A Ga atom (bonded to 4 O; to 5 O without the defect; 2.42 Å from the defect) at an O vacancy (charge 0; the missing O was bonded to 2 Ga and 1 Zn; nearest metals Zn at 1.6 Å, Ga at 1.7 Å, Ga at 2.4 Å, Ga at 3.1 Å and Ga at 3.2 Å) in a-GaZnO (Ga:Zn = 2:1) was studied in r2SCAN (remark: not checked against measurements; a learned potential made the glass; with the core hole its sign may differ), where its ΔE_B(Ga 1s, initial state) with respect to the pristine-film Ga average equals 0.60 eV and its initial-state Ga 1s core-level binding energy shift relative to the same atom in the defect-free structure equals 0.34 eV. Within r2SCAN, a Ga atom (bonded to 4 O; 3.80 Å from the defect) at interstitial H (charge +1; as a hydroxyl; nearest metals Ga at 2.4 Å, In at 2.8 Å, Ga at 2.8 Å, In at 3.0 Å and Ga at 3.1 Å) in a-InGaO (In:Ga = 1:2) (remark: not checked against measurements; a learned potential made the glass; without the cell's charged background, about 0.2 eV higher per unit of positive charge; with the core hole its sign may differ) is found to have a ΔE_B(Ga 1s, initial state) with respect to the pristine-film Ga average of -0.17 eV and an initial-state Ga 1s core-level binding energy shift relative to the same atom in the defect-free structure of -0.02 eV. A Ga atom (bonded to 4 O; 3.62 Å from the defect) at an O vacancy holding two H (charge 0; as two H on metals; the missing O was bonded to 3 Ga; nearest metals Ga at 1.9 Å, Ga at 1.9 Å, Ga at 2.1 Å, Ga at 3.1 Å and Ga at 3.6 Å) in a-InGaO (In:Ga = 1:5) was studied in r2SCAN (remark: not checked against measurements; a learned potential made the glass; with the core hole its sign may differ), where its ΔE_B(Ga 1s, initial state) with respect to the pristine-film Ga average equals 0.13 eV and its initial-state Ga 1s core-level binding energy shift relative to the same atom in the defect-free structure equals -0.02 eV. A Ga atom (bonded to 5 O; 2.96 Å from the defect) at interstitial H (charge -1; as H on metal; nearest metals Ga at 1.6 Å, Ga at 2.8 Å, Ga at 2.9 Å, Ga at 3.0 Å and Ga at 3.2 Å) in amorphous Ga2O3 was studied in r2SCAN (remark: not checked against measurements; a learned potential made the glass; usually not the lowest form at this charge; without the cell's charged background, about 0.2 eV higher per unit of positive charge; with the core hole its sign may differ), where its ΔE_B(Ga 1s, initial state) with respect to the pristine-film Ga average equals -0.07 eV and its initial-state Ga 1s core-level binding energy shift relative to the same atom in the defect-free structure equals -0.10 eV.